Calculated properties

| Compound | Space group | Case | Method | Remark | Result |
|---|---|---|---|---|---|
| the reaction SiCl* → Cl* + Si* on Mo(321) | - | - | harmonic transition-state theory on r2SCAN+rVV10//rev-vdW-DF2 | the same calculation in rev-vdW-DF2 missed its lab check on barriers; the saddle is mainly another motion than the bond's breaking | log10 of the forward rate constant in s⁻¹ (200 °C) 12.2; log10 of the forward rate constant in s⁻¹ (300 °C) 12.2; log10 of the forward rate constant in s⁻¹ (400 °C) 12.2; log10 of the backward rate constant in s⁻¹ (300 °C, per site at unit coverages) -0.7 |
| the gas-phase reaction ZnMe(GeH3) → ZnMe + GeH3 | - | - | a collision-limit estimate on r2SCAN-D4//PBE0-D3(BJ) | not checked against measurements | log10 of an upper bound on the high-pressure rate constant in s⁻¹ (200 °C) -12.4; log10 of an upper bound on the high-pressure rate constant in s⁻¹ (300 °C) -7.1; log10 of an upper bound on the high-pressure rate constant in s⁻¹ (400 °C) -3.5 |
| quartz (O₂Si) | P3₂21 | Au interstitial, charge 0, spin 1/2, about C1 symmetry, nucleus: O with 2 Si at 1.62 to 1.63 Å, 3.07 Å from the atom with the most spin | r2SCAN on HSE06 geometries | this charge is never the stable one; in a test radical the isotropic part was over 25% off the all-electron value | isotropic ¹⁷O hyperfine coupling a -14.4 MHz; axial ¹⁷O hyperfine coupling b (A∥ = a + 2b) -1.53 MHz |
| beta-N₄Si₃ | - | complex of a Hf substitutional on Si and a P substitutional on Si, charge +1, C1 but nearly Cs symmetry, atom: the defect's P, with 4 N as neighbours | HSE06 at r2SCAN's lattice | - | single-atom (Einstein) wavenumber (stiffest axis, with all other atoms held) 673 cm-1 |
| polar orthorhombic (Pca21) ZrO2 with Sn on 12.5% of the cation sites | - | stress-free, one quasi-random Zr28Sn4O64 cell, lowest unconstrained path found for polarization reversal in 32 formula units | r2SCAN+rVV10 | not checked against measurements; the saddle is unconfirmed | switching barrier 26.9 meV per formula unit |
| aqueous-phase reaction of F⁻ with SiHF₂-SiH₃ (Si cluster model) that breaks the Si-Si bond | - | 3 additional explicit water molecules, 1 M etchant, associative mechanism | r2SCAN-D4/SMD//B3LYP-D4 | this method missed its lab check; the change with temperature is unreliable | log10 of the Eyring rate per bond in s⁻¹ (80 °C, 1 mol/L of etchant) 3.6 |
| N dopant at the O site of amorphous In-Zn-O with cation ratio In:Zn = 1:1 | - | charge state q = 0, N with one Zn neighbor at 1.95 Å and In neighbors at 2.12 and 2.15 Å | DFT-r2SCAN | a learned potential made the glass | Bader charge of that N -1.13 e |
| gas-phase reaction AlCl2F → AlClF + Cl | - | - | a collision-limit estimate on CCSD(T)//PBE0-D3(BJ) with Lindemann falloff | not checked against measurements | log10 of an upper bound on the rate constant in s⁻¹ (300 °C, in 100 Pa of N2) -30.0 |
| AlCl₃ adsorption complex on hydroxylated rutile SnO₂(110) (4.7 terminal OH/nm², 4.7 bridging OH/nm²) | - | molecularly adsorbed at 0.78 per nm² | RPA@PBEsol//r2SCAN+rVV10 | not checked against measurements; depends on the slab's thickness; counts from the monomer, though the vapour can be largely dimers; a bond of the surface opens | adsorption energy (negative if bound) -2.01 eV |
| atomic F on the Si-terminated tetragonal MoSi2(112) surface | - | F adlayer at 4.8 at./nm² (4 at./cell), energetically preferred site of the most weakly held atom, rest of the layer still on the surface | rev-vdW-DF2 | - | height of F above the clean surface's top atoms 1.75 Å; distance from F to the nearest Si 1.63 Å; distance from F to the nearest other F of the layer 4.54 Å; Bader charge of F -0.83 e |
| clean Co(0001) | - | reaction Hf(NMe2)4 → Hf(NMe2)3* + NMe2* (Hf(NMe2)4 = tetrakis(dimethylamido)hafnium) at a full inhibitor layer of acetylacetone (enol) (bound by Hacac → C5H7O2* + ½ H2; 2.7 per nm²), less one molecule per cell,, lateral cell area: 1.47 nm² | optB88-vdW//r2SCAN+rVV10 | not checked against measurements; an unconfirmed saddle; the inhibitors move aside, over an unknown barrier | transition-state energy (relative to the separated reactants) -0.63 eV; activation barrier (from the adsorbed state) 0.09 eV |
| tetragonal Al₂Cu | I4/mcm | free-standing (110) nanofilm (thickness 2.26 nm), atomic layers: 21, termination: Al on both faces, as-cut spacing to next Al layer: 1.35 Å | PBEsol on rescaled r2SCAN geometries | not checked against measurements | excess energy over the bulk crystal (0 K, surplus atoms referred to Al metal) 0.095 eV/atom; excess energy per nominal surface area (0 K, surplus atoms referred to Al metal) 1.19 J/m² |
| rutile O₂Ti | P4₂/mnm | Cu substitutional on Ti, charge -1, spin 1, about D2h symmetry, nucleus: Ti with 6 O at 1.92 to 2.04 Å, 3.52 Å from the atom with the most spin, mean of 4 alike | DD-PBE0 on HSE06 geometries | - | net spin on the atom (in its Voronoi cell) 0.003 electrons |
| CpH(ads) on Ir(111) | - | - | rev-vdW-DF2 | this method missed its lab check on binding energies | harmonic free energy of adsorption at 10 Pa (200 °C) -1.04 eV; harmonic free energy of adsorption at 10 Pa (300 °C) -0.75 eV; harmonic free energy of adsorption at 10 Pa (400 °C) -0.46 eV |
| process e⁻ + BH(CO) → BH⁻ + CO (DEA, gas phase) | - | - | B2GP-PLYP-D3(BJ)//ωB97X-D3(BJ) | not checked against measurements | thermochemical threshold energy at 0 K 1.86 eV |
| cubic CTi | Fm3̄m | Si dissolved, rich conditions defined by equilibrium with the elemental solids or by vacancy formation energies falling to zero, other intermetallic or compound phases disregarded | DFT-r2SCAN | this method missed its lab check | equilibrium activation energy of diffusion by C vacancies, from its most stable site (Ti-rich) 2.11 eV; equilibrium activation energy of diffusion by C vacancies, from its most stable site (C-rich) 4.10 eV |
| Si-N cleavage reaction in the SiN_x wet etch by aqueous NH₃ (model cluster Si(NHSiH₃)₂F-NHSiH₃) | - | 3 additional explicit water molecules, 1 M etchant, associative mechanism | ωB97M-V/SMD//B3LYP-D4 | this method missed its lab check | Gibbs energy of the reactant complex relative to the separated reactants (25 °C) 27.8 kJ/mol; Gibbs energy of the first transition state relative to the separated reactants (Si-O forms and H transfer, 25 °C) 59.5 kJ/mol; Gibbs energy of the first intermediate relative to the separated reactants (adduct, 25 °C) 24.1 kJ/mol; Gibbs energy of the second transition state relative to the separated reactants (H transfer, 25 °C) 43.1 kJ/mol; Gibbs energy of the second intermediate relative to the separated reactants (adduct, 25 °C) 15.4 kJ/mol; Gibbs energy of the third transition state relative to the separated reactants (Si-N forms, 25 °C) 74.6 kJ/mol |
| amorphous phase of In-Ga-Zn-O with 1:3:6 cation stoichiometry | - | Zn atom (bonded to 4 O at 1.93 to 2.07 Å), melt-quench model no. 3, without defects | HSE06 on r2SCAN geometries | such values missed their lab check; a learned potential made the glass | quadrupole coupling C_Q of ⁶⁷Zn 16.9 MHz |
| CH₃OH* → CH₃* + OH* on Al/Ni-terminated NiAl(110) | - | - | RPBE//rev-vdW-DF2 | not checked against measurements | reaction energy (each species adsorbed separately) -0.08 eV |
| electron-impact ion-pair formation from gas-phase Se(OH)₂ yielding Se(OH)⁺ and OH⁻ | - | - | ωB97M-V//ωB97X-D3(BJ) | not checked against measurements | thermochemical threshold energy at 0 K 10.27 eV |
| amorphous solid Ru₆₅O₃₅ | - | structure obtained by quenching the liquid | DFT-PBEsol | not fully relaxed; a learned potential made the glass | shortest distance from O to the nearest O 2.31 Å; shortest distance from O to the nearest Ru 1.79 Å; shortest distance from Ru to the nearest Ru 2.36 Å |
| InGaZnO₄ in a low-density amorphous state at 4.75 g/cm³ | - | Ga atom (bonded to 4 O; 3.17 Å from the defect) at interstitial H (charge -1; as H on metal; nearest metals Ga at 1.5 Å, In at 3.0 Å, Ga at 3.2 Å, Ga at 3.4 Å and Ga at 3.5 Å) | LAK on r2SCAN geometries | such values missed their lab check; a learned potential made the glass; usually not the lowest form at this charge | quadrupole coupling C_Q of ⁷¹Ga 23.4 MHz |
| C on Si's site near the interface of nitrided SiO2 on 4H-SiC(11-20) | - | 0.9 Å into the 4H-SiC from interface 2, at a site bonded to 1 C + 2 N + 1 O | DFT-r2SCAN | one site in one model; one charge is only metastable; the same calculation in HSE06 missed its lab check | transition level above valence band of 4H-SiC (+1/0) -0.24 eV; transition level above valence band of 4H-SiC (0/-1) 3.01 eV; transition level above valence band of 4H-SiC (-1/-2) 3.44 eV |
| homogeneous gas reaction AlH(CH₃)₂ + SiF₂ → Al(SiHF₂)(CH₃)₂ (bond insertion) | - | - | ωB97X-D3(BJ) | - | reaction entropy at 298 K and 1 bar -147.8 J/(mol K); zero-point contribution to the reaction enthalpy 11.4 kJ/mol |
| an O vacancy with added 2 F near the interface of amorphous Al2O3 on amorphous InGaZnO4 | - | 2.5 Å into the amorphous InGaZnO4 from interface 2 | HISS | one site in one model; shallow levels aren't counted | stable charge across the gap of amorphous InGaZnO4 0.00 e |
| gaseous TiF2(NH2)⁺ | - | singlet, cation of: amidodifluorotitanium | ωB97X-D3(BJ) | - | zero-point energy 0.828 eV; lowest harmonic wavenumber 73 cm-1; highest harmonic wavenumber 3569 cm-1 |
| cyclo[C(CHCH₃)CHCHCHCHCH](ads) + O(ads) → cyclo[C(CHCH₂)CHCHCHCHCH](ads) + OH(ads) on Ru(0001) | - | - | RPBE//rev-vdW-DF2 | - | activation barrier from the separately adsorbed reactants 1.73 eV |
| TiSi₂ growth on the Si-terminated (111) surface of C54-phase TiSi₂ by thermal ALD (TiI₄ first, SiH₃N(CH₃)₂ second) | - | doses: 10 Pa for 2 s then 100 Pa for 10 s, with 5 s purges | a mean-field microkinetic model on rev-vdW-DF2 (worse than guessing on published processes) | this model missed its lab check; some by-products' volatility is assumed; saturation is unsure, as dense layers rebuild the surface; no growth of TiSi2, with solid SiC favoured; that may be false, as this functional puts deposition too far uphill | net Si growth per cycle (100 °C) 0.00 atoms/nm²; net Ti growth per cycle (100 °C) 0.00 atoms/nm²; net Si growth per cycle (200 °C) 0.0069 atoms/nm²; net Ti growth per cycle (200 °C) 0.00 atoms/nm² |
| (111) surface of silicon with one H atop every top-layer Si atom | - | etch step (*Si)SiF3 + H2O(g) → *SiH + SiF3(OH)(g) (H2O breaking the last Si-Si back bond), lateral cell area of 1.15 nm² | rev-vdW-DF2//r2SCAN+rVV10 | not checked against measurements | adsorption energy before reaction (negative if bound) -0.17 eV; reaction energy (from the separated reactants to the separated products) -0.75 eV; reaction energy (from the separated reactants to the adsorbed products, before desorption) -0.95 eV; desorption energy of the gaseous product 0.20 eV |
| tetragonal Al₃Nb | I4/mmm | H interstitial, most stable position, H coordination: 1 Nb + 4 Al, H source: H₂(g) | r2SCAN+rVV10 on rescaled r2SCAN geometries | not checked against measurements | solution energy (without zero-point energy) 0.45 eV; solution energy (with zero-point energy from r2SCAN) 0.49 eV |
| Mg/Si co-doped rocksalt AlN with 25% Mg and 25% Si on the cation sites | - | fully relaxed, single Al₂₄Mg₁₂Si₁₂N₄₈ SQS | r2SCAN+rVV10 | - | effective coordination number of N 5.6; mean bond length of N 2.006 Å |
| clean α-Al₂O₃(0001) slab | - | Zr atom (in C6H18N3Zr; bonded to 3 N, and to 3 O of the surface) of reacted ZrCp(NMe2)3 (split into C6H18N3Zr (on Al and O) and C5H5 (on Al)), areal coverage of 0.73 per square nanometer | r2SCAN on r2SCAN+rVV10 geometries | other products may be lower; less sure, as electrons probably drifted into a level that the hole pulls down | Bader charge of Zr (with the core hole, counting its charge) 2.41 e; adsorbate's gain of Bader electrons with the core hole (which overstates the charge transfer) 0.34 |